DFT results

| crystal | space group | case | method | result |
|---|---|---|---|---|
| BaMn$_2$Al$_9$ | P6/mmm, #191 | - | r2SCAN with spin–orbit coupling | m$_L$(Ba) with spins along the c direction 0.000 μ_B; m$_L$(Mn) with spins along the c direction 0.018 μ_B; local orbital moment on Ba for spin quantisation along the a axis -0.002 μ_B; local orbital moment on Mn for spin quantisation along the a axis 0.019 μ_B |
| Zr$_5$Mn$_4$Ir | P4/mmm, #123 | 193Ir Mössbauer parameters | r2SCAN | Ir quadrupole splitting 0.26 mm/s; electric field gradient V$_{zz}$ at Ir 1.71 ×10²¹ V/m²; asymmetry parameter η of the Ir EFG tensor 0.00 |
| BiAlO$_3$(11$\bar{2}$0)/GaSb(110) interface | - | - | r2SCAN+rVV10 with HSE06 band edges | CBO (BiAlO$_3$ − GaSb) -0.10 eV |
| VCrB$_4$ | P6/mmm, #191 | - | r2SCAN | Néel temperature 378 K |